DFT results

## adsorbate-free Ru (0001) facet, surface Ru atom (bonded to 9 Ru, and to O of the adsorbate; 0.1 Å above the adsorbate-free surface's top heavy atom; one of 3 alike) beside reacted N2O (split into N2 (on Ru) and O (on Ru)), coverage 0.99 per nm²
PBEsol ΔSCF on r2SCAN+rVV10 geometries results
remark: other products may be lower
core-level Ru 3d5/2 binding energy (from the Fermi level, calibrated to one measured line): 279.97 eV
core-level Ru 3d5/2 binding-energy shift (relative to the substrate's own line): -0.02 eV